Within r²SCAN, cubic ScZrRu2 in Fm-3m (spin-orbit: if heavy) is found to have a 300 K resistivity of 8-nm-wide square nanowires from r2SCAN, corrected for spin-orbit interaction where applicable of 17.4 micro-ohm cm.